Computed values

Task: estimate the ωB97M-V//ωB97X-D3(BJ) result for the breakup of the free negative ion WFCl5⁻ into WFCl4 and Cl⁻ fragments (remark: not checked against measurements; far from the other functionals).
Answer: D(0 K) 2.83 eV